compound, symmetry, theory, result
monoclinic Br4 K1 Mn1 Rb1, P2₁/m, r2SCAN+U+rVV10, EFG Vzz (Rb) -1.50 ×10²¹ V/m²; EFG asymmetry parameter η at the Rb site 0.22; Rb quadrupolar coupling constant CQ (absolute value) 4.85 MHz; highest zero-field quadrupole resonance frequency of the Rb nuclei 2.44 MHz; EFG Vzz (K) -0.86 ×10²¹ V/m²; EFG asymmetry parameter η at the K site 0.82
alpha-KMo₂O₂(PO₄)(P₂O₇), -, r2SCAN+U, EFG Vzz (K) -3.23 ×10²¹ V/m²; EFG asymmetry parameter η at the K site 0.16; K quadrupolar coupling constant CQ (absolute value) 4.71 MHz; highest zero-field quadrupole resonance frequency of the K nuclei 2.37 MHz; EFG Vzz (Mo) 8.67 ×10²¹ V/m²; EFG asymmetry parameter η at the Mo site 0.14
tetragonal Co4 Fe1, I4/m, r²SCAN, EFG Vzz (Fe) -0.75 ×10²¹ V/m²; EFG asymmetry parameter η at the Fe site 0.00; EFG Vzz (Co) -1.20 ×10²¹ V/m²; EFG asymmetry parameter η at the Co site 0.86; Co quadrupolar coupling constant CQ (absolute value) 12.2 MHz; highest zero-field quadrupole resonance frequency of the Co nuclei 2.40 MHz
RbK2LuV2O8, P-3m1, r²SCAN, EFG Vzz (V) -2.61 ×10²¹ V/m²; EFG asymmetry parameter η at the V site 0.00; V quadrupolar coupling constant CQ (absolute value) 3.28 MHz; highest zero-field quadrupole resonance frequency of the V nuclei 0.702 MHz
trigonal Co1 P1 Pa1, P3̄m1, r²SCAN, EFG Vzz (Co) 4.15 ×10²¹ V/m²; EFG asymmetry parameter η at the Co site 0.00; Co quadrupolar coupling constant CQ (absolute value) 42.1 MHz; highest zero-field quadrupole resonance frequency of the Co nuclei 9.03 MHz; EFG Vzz (P) -0.52 ×10²¹ V/m²; EFG asymmetry parameter η at the P site 0.00
orthorhombic K1 O5 Sr2 Ta1, Immm, r²SCAN, EFG Vzz (K) 3.14 ×10²¹ V/m²; EFG asymmetry parameter η at the K site 0.03; K quadrupolar coupling constant CQ (absolute value) 4.58 MHz; highest zero-field quadrupole resonance frequency of the K nuclei 2.29 MHz; EFG Vzz (Sr) 6.28 ×10²¹ V/m²; EFG asymmetry parameter η at the Sr site 0.52
Sc2ZrNi4Ge2Si2, Immm, r²SCAN, EFG Vzz (Sc) 0.99 ×10²¹ V/m²; EFG asymmetry parameter η at the Sc site 0.70; Sc quadrupolar coupling constant CQ (absolute value) 5.28 MHz; highest zero-field quadrupole resonance frequency of the Sc nuclei 1.07 MHz; EFG Vzz (Zr) 1.17 ×10²¹ V/m²; EFG asymmetry parameter η at the Zr site 0.58
trigonal Br6 K1 Rb1 Re1, P3̄1c, r2SCAN+rVV10, EFG Vzz (Br) 34.0 ×10²¹ V/m²; EFG asymmetry parameter η at the Br site 0.15; Br quadrupolar coupling constant CQ (absolute value) 254 MHz; highest zero-field quadrupole resonance frequency of the Br nuclei 128 MHz
monoclinic Pu2 Rb3 Se6 Zr1, C2/m, r2SCAN+rVV10, EFG Vzz (Zr) 0.97 ×10²¹ V/m²; EFG asymmetry parameter η at the Zr site 0.10; Zr quadrupolar coupling constant CQ (absolute value) 4.12 MHz; highest zero-field quadrupole resonance frequency of the Zr nuclei 1.23 MHz
SrNiPu2N4, Cmcm, r²SCAN, EFG Vzz (Sr) -4.73 ×10²¹ V/m²; EFG asymmetry parameter η at the Sr site 0.34; Sr quadrupolar coupling constant CQ (absolute value) 34.9 MHz; highest zero-field quadrupole resonance frequency of the Sr nuclei 5.76 MHz; EFG Vzz (Ni) 5.34 ×10²¹ V/m²; EFG asymmetry parameter η at the Ni site 0.45
C15H14N2O5W, P21, r2SCAN+rVV10, EFG Vzz (W) 18.8 ×10²¹ V/m²; EFG asymmetry parameter η at the W site 0.10
monoclinic Mg3 Mn1 Se4, P2/c, r²SCAN, EFG Vzz (Mn) -0.075 ×10²¹ V/m²; EFG asymmetry parameter η at the Mn site 0.03; Mn quadrupolar coupling constant CQ (absolute value) 0.596 MHz; highest zero-field quadrupole resonance frequency of the Mn nuclei 0.179 MHz